First-principles data

DD-PBE0 on HSE06 geometries predicts that As_{N}–P_{N} in wurtzite gallium mononitride (space group No. 186) (q = +1, S = 1/2, approximately C1 symmetry) has a net spin on all the As atoms of 0.29 electrons, a net spin on all the Ga atoms of 0.20 electrons, a net spin on all the N atoms of 0.26 electrons and a net spin on all the P atoms of 0.25 electrons.

r²SCAN on HSE06 geometries gives As_{Si}–S_{Si} in diamond cubic elemental silicon (space group No. 227) (0 charge state, S = 1/2, symmetry close to Cs) (remark: the cell is far too small for this state) a net spin on all the As atoms of 0.01 electrons, a net spin on all the S atoms of 0.02 electrons and a net spin on all the Si atoms of 0.97 electrons.

HSE predicts that As on Si's site next to Ga on Si's site in α-quartz SiO2 (space group P3221) (charge -1, spin 1/2, about C1 symmetry) (remark: this charge is never the stable one) has a net spin on all the As atoms of 0.38 electrons, a net spin on all the Ga atoms of 0.01 electrons, a net spin on all the O atoms of 0.61 electrons and a net spin on all the Si atoms of 0.01 electrons.

r²SCAN on HSE06 geometries gives As_{Ge}–H_{i} in tetragonal germanium(IV) oxide (q = +1, S = 1/2, approximately C1 symmetry) (remark: this charge is never the stable one) a net spin on all the As atoms of 0.31 electrons, a net spin on all the Ge atoms of 0.07 electrons, a net spin on all the H atoms of 0.00 electrons and a net spin on all the O atoms of 0.63 electrons.

DD-PBE0 on HSE06 geometries predicts that S on As's site next to a vacancy of Ga in zinc-blende GaAs (space group F-43m) (charge 0, spin 1, about Cs symmetry) (remark: the ground state is unsure) has a net spin on all the As atoms of 1.66 electrons, a net spin on all the Ga atoms of 0.32 electrons and a net spin on all the S atoms of 0.01 electrons.